crystal & symmetry & system & method & remark & result \\
\hline
Hg2O & Pn-3m & - & r2SCAN+rVV10 & doubtful & density of states N(E) averaged over approximately E$_F$ ± 0.2 eV 0.228 states/eV per atom \\
La2MoN2O2 & P-6m2 & at 3 GPa & DFT-PBEsol & - & density of states N(E) averaged over approximately E$_F$ ± 0.2 eV 0.303 states/eV per atom; max. atomic spin moment m$_s$ 0.777 μ_B \\
SnSi$_2$Ge$_3$ & P3m1 & at a pressure of 1 GPa & DFT-PBE & - & density of states N(E) averaged over approximately E$_F$ ± 0.2 eV 0.046 states/eV per atom \\
MoGeSi & I4mm & - & DFT (LDA) & - & density of states N(E) averaged over approximately E$_F$ ± 0.2 eV 0.151 states/eV per atom; average band velocity magnitude at E$_F$ 4.233 10⁵ m/s \\
vanadium indium carbide V$_2$InC & P6$_3$/mmc & uniaxial strain ∥ [1$\bar{1}$00]: +1.5% & DFT-PBEsol & - & density of states N(E) averaged over approximately E$_F$ ± 0.2 eV 0.645 states/eV per atom; elastic strain energy 2.530 meV/atom; uniaxial stress σ (positive in tension) 4.101 GPa \\
B2 PtTi & Pm-3m & - & DFT-r2SCAN & - & density of states N(E) averaged over approximately E$_F$ ± 0.2 eV 1.326 states/eV per atom; average band velocity magnitude at E$_F$ 4.051 10⁵ m/s \\
titanium chromium carbide Ti$_4$CrC$_5$ & R$\bar{3}$m & -0.5% isotropic strain within the (0001) plane & LAK & - & density of states N(E) averaged over approximately E$_F$ ± 0.2 eV 0.241 states/eV per atom; spin polarisation in the vicinity of the Fermi level 49.52 %; max. atomic spin moment m$_s$ 2.074 μ_B \\
VTi$_4$CN$_4$ & Immm & +1.6% isotropic strain within the (001) plane & DFT-r2SCAN & - & density of states N(E) averaged over approximately E$_F$ ± 0.2 eV 0.489 states/eV per atom; elastic strain energy 8.951 meV/atom; avg. in-plane stress (+ = tension) 9.463 GPa \\